DFT results

the H-capped Si(100)-(2×1) dimer surface, one H per dimer atom, after Br substitution of 5.1 H per square nanometre (1.18 nm² supercell) was studied in rev-vdW-DF2//r2SCAN+rVV10 (remark: r2SCAN+rVV10 missed its lab check on level shifts), where its modification-induced vacuum level shift, measured against the potential deep inside the slab equals 0.68 eV.
Within RPBE//r2SCAN+rVV10, hydroxylated monoclinic HfO2(-111), with 2.3 terminal OH and 2.3 bridging OH per nm², after adsorbing 0.8 HCl per nm² (1.31 nm² cell) is found to have a modification-induced vacuum level shift, measured against the potential deep inside the slab of 0.25 eV.